According to r2SCAN+rVV10, LaBiTe2 (P4/mmm) has a net magnetic moment of 0.00 μB/atom.
At the HSE06 level, Li2SrNb2O7 (Cmcm) shows a formation energy of -2.77 eV/atom.